Simulation summary

Task: estimate the PET-OMat-S (machine-learned potential) result for orthorhombic AlBNAs in No. 25.
Answer: lowest optical phonon at the zone centre (negative if imaginary) 149.0 cm⁻¹